Simulation summary

Formula & Space group & Method & Result \\
\hline
Hf$_{2}$AuSb$_{3}$ & P-4m2 & DFT (r2SCAN) & width of the hyperbolic region 0.00 eV; interband ε$_{2}$ averaged over 800–2500 nm 26 \\
ZnTi$_{3}$N$_{2}$ & P6$_{3}$/mmc & DFT (r2SCAN) & N(E$_{F}$) 0.38 per eV per atom \\
Y$_{2}$InN & R-3m & DFT (r2SCAN) & reflectivity for light of wavelength 450 nm 39 %; reflectivity for light of wavelength 550 nm 46 %; reflectivity for light of wavelength 633 nm 50 %; reflectivity for light of wavelength 650 nm 49 % \\
Ac$_{3}$Cu$_{2}$AlO$_{9}$ & P-3m1 & DFT (r2SCAN) & unsigned quadrupole coupling constant (QCC) of Al 0.373 MHz; frequency of the uppermost Al NQR line 0.112 MHz \\
VMo$_{2}$ & Cmcm & DFT (r2SCAN) & elastic constant C$_{44}$ 147 GPa; elastic constant C$_{55}$ 79.6 GPa; elastic constant C$_{66}$ 76.6 GPa \\
Ca$_{2}$AuSn & P4/mmm & DFT (r2SCAN) & calcium 3d density of states at the Fermi energy per eV per calcium atom 0.37; gold 5d density of states at the Fermi energy per eV per gold atom 0.035; tin 5s density of states at the Fermi energy per eV per tin atom 0.045; tin 5p density of states at the Fermi energy per eV per tin atom 0.40 \\
PbCuF$_{6}$ & P-1 & r2SCAN+U & distance between the nearest copper and fluorine atoms 1.93 angstrom; distance between the nearest lead and fluorine atoms 2.03 angstrom \\
LaTiRh$_{2}$Al & I-4m2 & DFT (r2SCAN) & interband part of Im ε(ω) at a photon energy of 0.5 eV 65; interband part of Im ε(ω) at a photon energy of 0.75 eV 51; interband part of Im ε(ω) at a photon energy of 1 eV 30; interband part of Im ε(ω) at a photon energy of 1.25 eV 24; interband part of Im ε(ω) at a photon energy of 1.5 eV 19; interband part of Im ε(ω) at a photon energy of 2 eV 19 \\